a-InGaZnO4 surface, OH coverage 6.9 nm⁻², reaction O-Si(SiCl3)Cl2* + H2O → O-Si(SiCl3)Cl(OH)* + HCl (co-reactant's ligand exchange; following O-H* + Si2Cl6 → O-Si(SiCl3)Cl2* + HCl; the grafted Si is bonded to one O of the surface; SiCl3 = trichlorosilyl), surface cell area 1.16 nm²; r2SCAN+rVV10 (remark: this method missed its lab check on barriers; one patch of a glass that a learned potential made); activation barrier (from an intermediate): 0.95 eV; transition-state energy (relative to the separated reactants): -0.07 eV; reverse barrier (from an intermediate): 0.66 eV; overall barrier (largest rise from any state to a later one, desorption included): 0.95 eV
Si on Ga's site near the interface of Si3N4 on the polar faces of GaN, 5.9 Å into the GaN from interface 1, the Ga face, (0001), of GaN against Si3N4, at a site bonded to 4 N, Fermi level at the VBM of GaN, against Si and α-Ga; HISS (remark: one site in one model; a hybrid's energy for a metal is a doubtful reference; not checked against measurements); formation energy (charge +1): -3.70 eV
O vacancy near an interface of the HfO2/SiO2/Si(001) stack, 0.1 Å into the amorphous HfO2 from interface 2, the first interface of SiO2 with HfO2, at a site bonded to 2 Hf + 1 Si; r2SCAN meta-GGA (remark: one site in one model; the glass itself may hold the carrier; a nearby site is lower; a lower state of another sort isn't counted; the defect moves or rebonds away from this site; includes a wider rearrangement of the stack; not converged with the cell's size; a lower structure may be missing; the same calculation in HSE06 missed its lab check); transition level above valence band of Si (+2/0): 0.62 eV
the reaction AlH(Me-amd)* → Al(Me-amd)* + H* on Ir(111), Me-amd: N,N'-dimethylacetamidinate; rev-vdW-DF2 (remark: this method puts whole depositions too far uphill; a bond is so stretched that an adsorbate may be little more than its pieces); reaction energy (each species adsorbed separately): 0.09 eV